Simulation summary

DFT (PBE) predicts that Al$_{3}$Bi$_{2}$GaPSb (Cm, #8) (remark: doubtful: it includes the strain energy of another functional's geometry) has an enthalpy of mixing ΔH$_{mix}$ from the I$\bar{4}$2m end members Ga$_{4}$PBi$_{2}$Sb and Al$_{4}$PBi$_{2}$Sb of 1.985 meV atom⁻¹.
DFT (PBEsol) predicts that Al$_{2}$Bi$_{2}$Ga$_{2}$PSb (C2, #5) has an enthalpy of mixing ΔH$_{mix}$ from the I$\bar{4}$2m end members Ga$_{4}$PBi$_{2}$Sb and Al$_{4}$PBi$_{2}$Sb of 4.251 meV atom⁻¹.